Simulation summary

At the OFR2 level, Zr2Ti3Cr (space group R-3m) shows a net magnetic moment μ of 0.27 Bohr magnetons per atom.
According to r²SCAN, PdRuF6 (space group P-3) has a net magnetic moment μ of 0.00 Bohr magnetons per atom.
At the HSE06 level, CuP₂MoSe₆ (space group C2) shows a net magnetic moment μ of 0.30 Bohr magnetons per atom.
At the GGA-PBEsol level, V₄CrCN₄ (space group I4mm) (in the Ti₄CrCN₄ lattice) (remark: doubtful) shows a net magnetic moment μ of 0.16 Bohr magnetons per atom.
At the rVV10 level, ErSeI (space group Pmmn) (remark: not the ground state) shows a net magnetic moment μ of 0.97 Bohr magnetons per atom.
At the r2SCAN+rVV10 level, CrAlF₆ (space group P4/mmm) (P4/mmm ordering, 33% unlike pairs) shows a net magnetic moment μ of 0.38 Bohr magnetons per atom.
According to GGA-PBEsol, NbW₂Mo₃Co₇ (space group R3m) has a net magnetic moment μ of 0.12 Bohr magnetons per atom.
At the GGA-PBEsol level, Co₃AuAl₄ (space group P3m1) shows a net magnetic moment μ of 0.45 Bohr magnetons per atom.
At the PBEsol+SOC level, Mn₃AuN (space group P4̄m2) shows a net magnetic moment μ of 0.00 Bohr magnetons per atom.
According to optB86b-vdW, Mn2FeCoC4 (space group I-4) (-3.6% uniaxial strain along [001]) has a net magnetic moment μ of 0.13 Bohr magnetons per atom.
According to TM, Fe₃Ir₂PdNi₆ (space group Pmm2) (in the Fe₃Co₂PdNi₆ lattice) has a net magnetic moment μ of 1.09 Bohr magnetons per atom.
At the GGA-PBEsol level, ordered Fe₅Sn₀.₅Ge₀.₅ (space group C2/m) (in the Fe₁₀SnPb lattice) shows a net magnetic moment μ of 1.82 Bohr magnetons per atom.
According to r²SCAN, Co₄Al₃Ge (space group Pmmm) has a net magnetic moment μ of 0.23 Bohr magnetons per atom.
At the GGA-PBEsol level, Mn₃AsCl₂Br (space group Pm) (in the Cd₃AsCl₂Br lattice) shows a net magnetic moment μ of 2.14 Bohr magnetons per atom.
At the SCAN level, Pb₄Fe₃O₈I (space group P4/mmm) (pressure: 3 GPa) shows a net magnetic moment μ of 0.92 Bohr magnetons per atom.
According to vdW-DF2, SrCrF6 (space group R-3m) has a net magnetic moment μ of 0.25 Bohr magnetons per atom.